| crystal | system | theory | remark | vertical level above valence band of monoclinic HfO2 (charge +2 to +1) [eV] | relaxation energy after the vertical transition (charge +2 to +1) [eV] | vertical level above valence band of monoclinic HfO2 (charge +1 to +2) [eV] | relaxation energy after the vertical transition (charge +1 to +2) [eV] | mass-weighted displacement ΔQ between the charge states (+2/+1) [amu^½ Å] |
|---|---|---|---|---|---|---|---|---|
| interstitial Hf near the interface of monoclinic HfO2(001) on amorphous SiO2 | 1.1 Å into the amorphous SiO2 from interface 2, bonded to 5 O at charge +4, bonded to 6 O at charge -2 | HSE06 | one site in one model; a metastable level; includes a wider rearrangement of the stack; the defect moves or rebonds away from this site; this method missed its lab check; includes rebonding | 5.78 | 1.17 | 1.15 | 3.47 | 14.5 |